DFT results

## β-W(1 1 0), 15.1 Å thick
r2SCAN results
average nearest-neighbour interatomic distance: 2.571 angstrom
distance between the top and bottom atomic planes of the slab: 13.86 angstrom
minimum interatomic distance: 2.504 angstrom

## Ti4Cu5Ag (Cmmm)
PET-OMat-S (machine-learned potential) results
remark: doubtful: the cell and its end members may not have kept one structure
ΔE_mix vs. I4/mmm Ti2Cu3 and I4/mmm Ti2Ag3: 37.61 meV per atom

## HfZrFe4 (F-43m, no. 216), V_Zr (q = 0), periodic cell with 24 atoms
PBEsol+DMFT results
largest long-lived d-shell local moment in the paramagnetic state: 1.203 μ_B
max. d-shell μ_inst: 2.131 μ_B

## YLuSc2O6 (R3, no. 146), Y_i (q = 0), relative to the pure elements, supercell of 40 atoms
PET-MAD-S 1.6 (machine-learned potential) results
ΔE_f: 5.09 eV

## Pb2PdCl6(0 0 1) (P21/c, no. 14), 12.1 Å thick
PBEsol results
EA: 4.75 eV

## NbPd2 (Immm), (010) surface, 9.8 Å film
PBEsol results
γ_surf: 2.65 J/m2

## In8As7Sb (I-42m, no. 121), V_As (q = 0) (site 2 of 3), periodic cell with 32 atoms
HSE06 results
computed largest energy gap near the Fermi level: 0.439 eV
computed HOMO-LUMO energy gap ΔE_HL: 0.000 eV

## Ti6VMoC4 (R3m, no. 160), Vac_Ti (q = 0) (site 1 of 2), relative to the pure elements, supercell of 24 atoms
PBEsol results
ΔE_f: 4.41 eV